Simulation summary

At the rev-vdW-DF2 level, Rh(CH3C(O)CHC(CH2)O)(acac)2 adsorbed on Rh(111) (acac: acetylacetonate) shows a shortest Rh-Rh bond length at the adsorbate/surface interface of 2.53 Å, a d_min(C–Rh), adsorbate C to surface Rh of 2.13 Å, a d_min(O–Rh), adsorbate O to surface Rh of 2.04 Å, a maximum C–C bond distance in the adsorbate of 1.52 Å, a largest Rh-O bond length inside the adsorbate of 2.08 Å and a largest C-O bond length inside the adsorbate of 1.38 Å.
At the LDA on r²SCAN+rVV10 geometries level, a freestanding ZrO2 membrane with (001) faces and 8 cation layers, derived from the tetragonal P42/nmc polymorph (indices referred to a 3.6 × 3.6 × 5.2 Å cell, in-plane lattice parameters optimized, as-cut areas used, clean surfaces) (remark: not checked against measurements) shows a bulk energy of the parent phase with respect to monoclinic P21/c bulk of 54.7 meV per cation.